## Ti3Ta3Al2C4 [P3m1], Ag substituting for Ti (site 3 of 3), 8.33% Ag
r²SCAN+D3(BJ)-ATM results
near-Fermi-level density of states (DOS, window half-width ≈ 0.4 eV): 0.334 states/eV per atom

## TaW2N3 [P-6m2]
rVV10 results
near-Fermi-level density of states (DOS, window half-width ≈ 0.4 eV): 0.468 states/eV per atom

## rhombohedral TaTiSi<sub>2</sub> [R-3m], neutral tantalum monovacancy, 28-atom cell
DFT-PBEsol results
near-Fermi-level density of states (DOS, window half-width ≈ 0.4 eV): 0.627 states/eV per atom

## tetragonal SrCu<sub>2</sub>Sb<sub>2</sub> [P4/nmm], gold substitutional on copper (5-fold site), 25% Au
DFT-r2SCAN results
near-Fermi-level density of states (DOS, window half-width ≈ 0.4 eV): 0.265 states/eV per atom

## rhombohedral IrPt [R-3m], gold substitutional on platinum, 1 in 16
DFT-PBEsol results
near-Fermi-level density of states (DOS, window half-width ≈ 0.4 eV): 1.279 states/eV per atom

## hexagonal ordered Hf<sub>0.5</sub>Zr<sub>0.5</sub>N [P-6m2], phosphorus substitutional on nitrogen, 1 in 18
vdW-DF results
near-Fermi-level density of states (DOS, window half-width ≈ 0.4 eV): 0.248 states/eV per atom

## hexagonal CaMg<sub>4</sub>Hf [P-6m2]
PW91+SOC results
near-Fermi-level density of states (DOS, window half-width ≈ 0.4 eV): 0.959 states/eV per atom

## HfZr2Ti2N5 [C2/m], Ta substituting for Zr, 25% Ta
WC results
near-Fermi-level density of states (DOS, window half-width ≈ 0.4 eV): 0.403 states/eV per atom

## triclinic ordered Sn<sub>0.5</sub>Si<sub>0.5</sub> [P1]
DFT-PBEsol results
near-Fermi-level density of states (DOS, window half-width ≈ 0.4 eV): 0.155 states/eV per atom
enthalpy of mixing ΔH<sub>mix</sub> with respect to pure R-3 silicon and R-3 tin: 120.9 meV atom⁻¹

## tetragonal Mg<sub>2</sub>LiNi<sub>3</sub>In<sub>2</sub> [P-4m2]
DFT-PBE results
near-Fermi-level density of states (DOS, window half-width ≈ 0.4 eV): 0.520 states/eV per atom
mixing enthalpy with respect to Fm-3m MgNi<sub>2</sub>In and Fm-3m MgLi<sub>2</sub>In: -9.611 meV atom⁻¹

## tetragonal HfZrCN [P4/mmm], neutral hafnium monovacancy, 32-atom cell
DFT-PBE results
near-Fermi-level density of states (DOS, window half-width ≈ 0.4 eV): 0.187 states/eV per atom

## Sr3Zn6As2PSb3 [P31m]
revPBE results
near-Fermi-level density of states (DOS, window half-width ≈ 0.4 eV): 0.050 states/eV per atom
mixing enthalpy with respect to P3m1 SrZn<sub>2</sub>AsSb and P3m1 SrZn<sub>2</sub>PSb: -0.382 meV atom⁻¹

## A15 Nb3Ge [Pm-3n], neutral C interstitial, 32-atom cell
DFT-PBEsol results
near-Fermi-level density of states (DOS, window half-width ≈ 0.4 eV): 0.889 states/eV per atom

## orthorhombic NbW<sub>3</sub>Se<sub>8</sub> [Pmm2]
optB88-vdW results
near-Fermi-level density of states (DOS, window half-width ≈ 0.4 eV): 0.290 states/eV per atom

## tetragonal LiRh<sub>2</sub>Si<sub>2</sub> [P4/mbm], neutral lithium antisite on the silicon site, 30-atom cell
DFT (LDA) results
near-Fermi-level density of states (DOS, window half-width ≈ 0.4 eV): 0.246 states/eV per atom

## PtPdSi [I-4m2], neutral Si-on-Pt antisite, under +3% of biaxial strain in the (001) plane, 24-atom cell
DFT-PBEsol results
near-Fermi-level density of states (DOS, window half-width ≈ 0.4 eV): 0.428 states/eV per atom

## trigonal Ba<sub>3</sub>CaRu<sub>2</sub>O<sub>9</sub> [P-3m1], neutral barium monovacancy (site 2 of 2), 30-atom cell
DFT-PBE results
remark: doubtful
near-Fermi-level density of states (DOS, window half-width ≈ 0.4 eV): 0.523 states/eV per atom

## HfZr<sub>2</sub>TaS<sub>8</sub>, scandium substitutional on zirconium (site 1 of 2) in a sheet, 1 in 4
DFT-PBE results
near-Fermi-level density of states (DOS, window half-width ≈ 0.4 eV): 0.190 states/eV per atom

## tetragonal CSi<sub>3</sub> [P-4m2]
DFT (LDA) results
near-Fermi-level density of states (DOS, window half-width ≈ 0.4 eV): 0.152 states/eV per atom

## rhombohedral RbCd<sub>4</sub>As<sub>3</sub> [R-3m], carbon substitutional on arsenic (4-fold site), 16.7% C
DFT-r2SCAN results
remark: doubtful
near-Fermi-level density of states (DOS, window half-width ≈ 0.4 eV): 0.204 states/eV per atom

## trigonal PtSeTe [P3m1]
DFT-r2SCAN results
near-Fermi-level density of states (DOS, window half-width ≈ 0.4 eV): 0.259 states/eV per atom

## hcp Cu [P6<sub>3</sub>/mmc], under -1.2% of biaxial strain in the (0001) plane
DFT-PBE results
remark: doubtful
near-Fermi-level density of states (DOS, window half-width ≈ 0.4 eV): 0.304 states/eV per atom

## C54 TiGe<sub>2</sub> [Fddd], tantalum substitutional on titanium, 8.33% Ta
optB88-vdW results
near-Fermi-level density of states (DOS, window half-width ≈ 0.4 eV): 0.380 states/eV per atom

## tetragonal LiSb [P4/mmm]
DFT (LDA) results
remark: doubtful
near-Fermi-level density of states (DOS, window half-width ≈ 0.4 eV): 0.350 states/eV per atom

## trigonal ordered HfSe<sub>1.5</sub>Te<sub>0.5</sub> [P3m1]
MS2 results
near-Fermi-level density of states (DOS, window half-width ≈ 0.4 eV): 0.163 states/eV per atom

## orthorhombic TaWMo<sub>2</sub>P<sub>4</sub> [Amm2]
DFT-PBEsol results
near-Fermi-level density of states (DOS, window half-width ≈ 0.4 eV): 0.436 states/eV per atom
isotropic shear modulus μ (Hill approximation): 138.5 GPa
polycrystalline Young's modulus (Hill): 347.4 GPa
polycrystalline Poisson's ratio ν (Hill average): 0.254

## trigonal GeSi<sub>4</sub>C [P3m1], neutral silicon antisite on the carbon site, 24-atom cell
GFN1-xTB (tight binding) results
near-Fermi-level density of states (DOS, window half-width ≈ 0.4 eV): 0.151 states/eV per atom

## trigonal In<sub>3</sub>PSb<sub>2</sub> [P3m1], magnesium substitutional on indium (next to 1 P and 3 Sb), 1 in 12
DFT-PBE results
near-Fermi-level density of states (DOS, window half-width ≈ 0.4 eV): 0.159 states/eV per atom

## FeB-type HfSi [Pnma], zirconium substitutional on hafnium, 1 in 16
DFT-PBE results
near-Fermi-level density of states (DOS, window half-width ≈ 0.4 eV): 0.287 states/eV per atom

## cubic perovskite ScRh<sub>3</sub>B, carbon substitutional on boron, 12.5% C
DFT-r2SCAN results
near-Fermi-level density of states (DOS, window half-width ≈ 0.4 eV): 0.484 states/eV per atom

## trigonal TaWS<sub>3</sub>Se [P3m1], antimony substitutional on sulfur (site 3 of 6), 5.56% Sb
rSCAN results
near-Fermi-level density of states (DOS, window half-width ≈ 0.4 eV): 0.338 states/eV per atom

## B2 CoFe
DFT-PBE results
remark: doubtful: the average over energy may be far from the value at the Fermi level itself, and can even change the other way
near-Fermi-level density of states (DOS, window half-width ≈ 0.4 eV): 0.666 states/eV per atom
spin polarisation near the Fermi level: -53.88 %